{"compound": "N4I3BrCl4", "space_group": "P-1", "method": "r²SCAN+D3(BJ)", "mixing enthalpy with respect to P-1 NBrCl and P-1 NICl [meV atom⁻¹]": 2.072}